β-phase Ga2O3 (010) facet with a hydroxyl layer of 5.8 terminally bound and 5.8 bridge-bonded OH per nm², Ga atom (in C4H10GaO; bonded to O and C, and to 2 O of the surface) of the adsorbed product of the step O-GaEt2* + N2O → O-GaEt(OEt)* + N2 (earlier: GaEt3 binds at O-H and loses Et as C2H6), coverage 0.73 per nm² by r2SCAN ΔSCF on r2SCAN+rVV10 geometries (remark: its lab check passed, but had no case like this; the product may have lower forms) -> Ga 2p3/2 relative binding energy (substrate line set to zero) 0.43 eV, initial-state contribution to the Ga 2p3/2 core-level shift relative to the substrate peak 0.53 eV, screening component of the substrate-referenced gallium 2p3/2 binding-energy shift -0.10 eV
amorphous Si2N2O surface with 1.7 NH2/nm², 3.4 OH/nm² and 3.4 NH/nm², etch step (*N)(*O)2Si(NH2) + H2O(g) → (*N)(*O)2Si(OH) + NH3(g) (H2O replacing NH2), at the Si that starts bonded to O at 1.63, O at 1.64, N at 1.71 and N at 1.72 Å, whose 1.71 Å bond breaks, 1.18 nm² cell by HSE06-D3(BJ)//r2SCAN+rVV10 (remark: not checked against measurements; its edge-sharing tetrahedra may be unusually reactive; one patch of a glass that a learned potential made; one site of one small amorphous model; the surface is metastable, as it has a lower form) -> E(separated products) − E(separated reactants) -0.34 eV, relative energy of the adsorbed product state (separated reactants = 0) -0.90 eV, E_des of the gaseous product 0.56 eV
wurtzite AlN [P63mc], Pt on Al's site, charge +1, 2 unpaired electrons by hybrid DFT (HSE06) (remark: its small supercell probably lowers the symmetry) -> d_NN(Pt–N) 2.02 Å, Pt–N stretching force constant for the nearest N atom 11.1 eV/Å², Pt–N distance (2nd to 4th nearest N atoms) 2.04 Å, Pt–N stretching force constant for the 2nd to 4th nearest N atoms 6.9 eV/Å²
GaInSe3 monolayer, α-In2Se3 structure, selenium-gallium-selenium-indium-selenium from the bottom, the polar form is the one with its fourfold metal below, uniform polarization reversal at fixed lattice, starting with the fourfold metal below and sixfold above, s is the path length over all atoms by r2SCAN+rVV10 (remark: not checked against measurements) -> electric potential of the vacuum above relative to the vacuum below at s = 2.35 Å -0.38 V, electric potential of the vacuum above relative to the vacuum below at s = 2.73 Å 0.05 V, electric potential of the vacuum above relative to the vacuum below at s = 3.01 Å 0.39 V, electric potential of the vacuum above relative to the vacuum below at s = 3.46 Å 0.84 V, electric potential of the vacuum above relative to the vacuum below at s = 3.75 Å 1.01 V, electric potential of the vacuum above relative to the vacuum below at s = 4.13 Å 1.12 V
interstitial O near the interface of amorphous Al2O3 on bixbyite In2O3(001), 7.5 Å into the bixbyite In2O3 from interface 1, bonded to 1 In + 2 O at charge +2, bonded to 4 In at charge -2 by hybrid DFT (HSE06) (remark: one site in one model; one charge is only metastable; the defect moves or rebonds away from this site; its depth differs with its charge; this method missed its lab check) -> 0/-1 transition level above the VBM of bixbyite In2O3 2.88 eV, transition level below conduction band of bixbyite In2O3 (0/-1) -0.27 eV, defect level (0/-1) above E_V of a-Al2O3 2.97 eV, E_C − E_t (0/-1, a-Al2O3) 2.47 eV
monoclinic HfO2 [P21/c], S on O's site next to a vacancy of Hf, charge -1, spin 1/2, on the O site with 3 Hf at a mean 2.08 Å, about C1 symmetry, nucleus: S with 1 O at 1.61 Å and 2 Hf at 2.77 to 3.30 Å, part of the defect and with the most spin by hybrid DFT (HSE06) (remark: this charge is never the stable one; the isotropic part lacks core polarization) -> ³³S hfcc a_iso 36.8 MHz, uniaxial hyperfine constant (A∥ − a)/2 of sulfur-33 72.5 MHz
amorphous Ga-Zn-O with Ga:Zn = 1:1, H atom (neighbours Ga at 1.65 Å (which has 3 O), Zn at 1.78 Å (3 O); nearest O at 2.78 and 2.88 Å) at an O vacancy holding one H (charge +1; as H on metal; the missing O was bonded to 2 Ga and 1 Zn; nearest metals Zn at 1.9 Å, Ga at 2.0 Å, Ga at 3.1 Å, Zn at 3.3 Å and Zn at 3.5 Å) by HSE06 on r2SCAN geometries (remark: such values missed their lab check, which had only other elements; a learned potential made the glass) -> C_Q(²H) 0.074 MHz, quadrupolar asymmetry parameter η_Q 0.24
CuAu-I ordered InGaAs2 [P-4m2], Ag on Ga's site, an ordered alloy, in its lowest form at each charge by DFT (r2SCAN) (remark: the spin is unsure; not checked against measurements) -> (0/-) thermodynamic transition level above the valence band edge 0.09 eV, dε(0/-1)/dP, referenced to the VBM 4 meV/GPa, pressure coefficient of the depth of the (0/-1) charge transition level below the conduction band edge 93 meV/GPa
perovskite SrZrO3 with 1 Y for Zr and 1 interstitial H in 8 formula units, lowest arrangement found, stress-free, space group P1, pseudocubic axes a ≤ b ≤ c, single domain at 0 K and fixed strain by DFT (LDA) (remark: the same calculation in r2SCAN+rVV10 missed its lab check; the cell is polar, so this may be a frozen ferroelectric's response) -> avg. static dielectric constant κ 31.6, static κ along the a axis 31.8, static permittivity ε_b 30.1, static dielectric tensor component ε_cc 33.0
amorphous InGaZnO4 surface model (OH coverage = 6.9 nm⁻²), band of the bend of OH bonded to Ga and In (the higher in wavenumber of 2 such; one mode per cell) at the reacting site before the step O-GaMe2* + H2O → O-GaMe(OH)* + CH4 (earlier: GaMe3 binds at O-H and loses Me as CH4), 1.2 nm² cell by DFT-PBEsol (remark: such values missed their lab check in r2SCAN+rVV10; one small patch, and a learned potential made the glass; noisy force constants) -> harm. freq. 1046 cm^-1
a-In–Ga–Zn–O with cation ratio In:Ga:Zn = 1:4:1, O atom (bonded to 3 Ga; 3.65 Å from the defect) at an O vacancy (charge +2; the missing O was bonded to 2 Ga and 1 Zn; nearest metals Ga at 1.6 Å, Ga at 2.4 Å, Zn at 2.7 Å, Ga at 3.0 Å and Ga at 3.5 Å) by DFT (r2SCAN) (remark: not checked against measurements; a learned potential made the glass; includes a lasting rearrangement of the glass; without the cell's charged background, about 0.2 eV higher per unit of positive charge; with the core hole its sign may differ) -> ΔE_B(O 1s, initial state) with respect to the pristine-film O average 0.70 eV, initial-state chemical shift of the O 1s XPS binding energy from the same atom's defect-free value -0.01 eV
F2 on a suspended single layer of WS2, coverage 0.72 per nm², intact by RPBE-D3//r2SCAN+rVV10 (remark: not checked against measurements; at best metastable, as a reacted form is lower in r2SCAN+rVV10) -> E_slab+ads − E_slab − E_ads,free -0.07 eV
CH2CHCHC adsorbed on Si/Ti-terminated C54-TiSi2(131) (axes a < b < c) by r2SCAN+rVV10//rev-vdW-DF2 (remark: the same calculation in rev-vdW-DF2 missed its lab check) -> formation energy (reference species: CH4(g), H2(g)) 3.83 eV
2H-WSe2 [P63/mmc], O on Se's site next to Ta on W's site, 2H polytype, at the measured lattice, charge -1, atom: W with 1 O at 2.07 Å and 5 Se at 2.52 to 2.54 Å, 2.1 Å from the defect by DFT (r2SCAN) -> W Bader charge q (ground state) 1.25 e, shift in the QTAIM atomic charge of W from its value in the defect-free crystal 0.15 e
bare Si0.25Ge0.75(001)-2×1, band of the Si-H stretch of SiH bonded to two Ge and Si (one mode per cell) at the reacting site after the step PH3(g) → PH2* + H* (at the two atoms of one dimer (bare Si and bare Si)), 2.5 nm² cell by r2SCAN+rVV10 (remark: not checked against measurements; the product may have lower forms) -> infrared band strength per cell for out-of-plane polarisation 13 km/mol
wurtzite GaN [P63mc], P on N's site next to interstitial Be, charge +2, Cs symmetry, local vibrational mode: the 6th highest of 6, in a phonon gap by DFT (r2SCAN) (remark: its lab check passed, but had no case like this) -> harm. freq. 432 cm^-1, harmonic frequency ω with nitrogen-15 substituted for one nitrogen-14 atom at a distance of 1.70 Å from the defect's beryllium 426 cm^-1